Calculated properties

At the DFT-PBE level, the (110) surface of InAu₂Th [Fm3̄m] shows a surface energy of 0.9 J/m².

In experiments on Mo (bcc, Im-3m), the mean surface energy is 2.2 J/m². At the DFT-PBE level, the (110) surface of Mo [Im-3m] shows a surface energy of 2.8 J/m².

At the DFT-r2SCAN level, the (101) surface of MnWB [Pnma] shows a surface energy of 3.1 J/m².

At the DFT-r2SCAN level, the (001) surface of MnDySi [Pnma] shows a surface energy of 1.6 J/m².

According to DFT-PBE, the (100) surface of Rh₂LaAs₂ [P4/nmm] has a surface energy of 0.9 J/m².

According to r2SCAN+rVV10, the (0001) surface of Th7Pt3 [P63mc] has a surface energy of 1.5 J/m².

At the DFT-PBE level, the (100) surface of purple plague (Al₂Au) shows a surface energy of 1.3 J/m².

At the r2SCAN+rVV10 level, the (010) surface of InBeF₃ [Pbca] shows a surface energy of 0.3 J/m².

At the r2SCAN+rVV10 level, the (11-21) surface of IrB [P-6m2] shows a surface energy of 2.3 J/m².

According to DFT-r2SCAN, the (110) surface of Pt₃Si [I4/mcm] has a surface energy of 1.7 J/m².

According to r2SCAN+rVV10, the (100) surface of Zr3Al [Pm-3m] has a surface energy of 2.0 J/m².

At the DFT-PBE level, the (112) surface of BaNiSn3 [I4mm] (no spin) shows a surface energy of 0.6 J/m².

At the DFT-r2SCAN level, the (0001) surface of CsTh2ZrAs4 [R-3m] (another cut) shows a surface energy of 0.8 J/m².

According to DFT-r2SCAN, the (001) surface of Pt₂YBa [Pmmn] has a surface energy of 0.2 J/m².

At the r2SCAN+rVV10 level, the (010) surface of Pb₂Pd₂Ge [Cmc2₁] shows a surface energy of 0.4 J/m².

According to r2SCAN+rVV10, the (100) surface of Sn₃Ca [Pm3̄m] has a surface energy of 0.7 J/m².

According to DFT-PBE, the (221) surface of PtTh [Pm3̄m] (remark: perhaps lowered by a distortion) has a surface energy of 1.0 J/m².

According to DFT-r2SCAN, the (100) surface of Cu2SnO3 [C2/m] has a surface energy of 0.6 J/m².

According to DFT-r2SCAN, the (20-21) surface of WC-type ZrSe [P-6m2] has a surface energy of 1.5 J/m².

At the r2SCAN+D4 level, the (111) surface of sulvanite-type TaCu₃Te₄ (remark: may be polar) shows a surface energy of 0.7 J/m².

At the DFT-PBE level, the (112) surface of LaAl3Ge [I4mm] shows a surface energy of 0.7 J/m².

At the r2SCAN+D4 level, the (101) surface of ThNF [P4/nmm] (remark: perhaps lowered by a distortion) shows a surface energy of 0.9 J/m².

At the DFT-PBE level, the (010) surface of LaTc4Si2 [Cmmm] (another cut) shows a surface energy of 1.6 J/m².

At the r2SCAN+rVV10 level, the (111) surface of AgPdRa₂ [Fm3̄m] shows a surface energy of 0.6 J/m².

At the DFT-r2SCAN level, the (001) surface of tetragonal YOF [P4/nmm] shows a surface energy of 1.0 J/m².

According to r2SCAN+rVV10, the (111) surface of LaNiSi [Cmce] (no spin) has a surface energy of 1.4 J/m².

At the r2SCAN+rVV10 level, the (001) surface of BiHf₂ [C2/m] shows a surface energy of 0.8 J/m².

At the r2SCAN+rVV10 level, the (111) surface of ScRa₃Po₂S₃ [Fmm2] shows a surface energy of 0.3 J/m².

At the DFT-r2SCAN level, the (001) surface of FeSc₃C₄ [Immm] (spin polarisation off) shows a surface energy of 1.9 J/m².

At the DFT-r2SCAN level, the (101̄1) surface of WB₃ [P3̄m1] shows a surface energy of 3.3 J/m².

According to r2SCAN+rVV10, the (110) surface of SbO₅P [C2/c] has a surface energy of 1.2 J/m².

At the DFT-r2SCAN level, the (311) surface of AlZrOs₂ [Fm3̄m] shows a surface energy of 2.5 J/m².